Computed values

cristobalite-like GeSe2 (I-42d), interstitial W by r2SCAN+rVV10 → Bader charge on W for defect charge state q = -3 1.13 e, Bader charge on W for defect charge state q = -4 1.06 e
rhombohedral LaAlO3 (R-3c), interstitial W by r2SCAN → Bader charge on W for defect charge state q = +2 1.55 e, Bader charge on W for defect charge state q = -1 0.60 e